Calculated properties

Compound & Case & Method & Remark & Result \\
\hline
unsupported (101) nanosheet comprising 6 cationic layers of t-ZrO2 (P42/nmc) & 3.6 × 3.6 × 5.2 Å indexing cell, p(1×2), bare, 2 La_Zr with 1 V_O per 91 Å² cell, surface-cation-layer dopants & r²SCAN+rVV10 & not checked against measurements & solution energy (taking up hexagonal La2O3 and giving off monoclinic ZrO2) -1.341 eV per La; change on doping in the vacuum-level step (face near the dopants minus far face) -0.67 eV \\
unsupported (101) nanosheet comprising 6 cationic layers of t-Hf0.5Zr0.5O2 (P42/nmc) & indexed on a 3.6 × 3.6 × 5.2 Å cell, Hf and Zr in alternate planes, 1×2 cell, bare, doped with 2 La for Hf and 1 O vacancy per 90 Å² cell, dopants in the outermost cation layer at the face with the lower vacuum level before doping & one-shot HSE06 on r²SCAN+rVV10 orbitals and geometries & not checked against measurements & solution energy (taking up hexagonal La2O3 and giving off monoclinic HfO2) -1.579 eV per La \\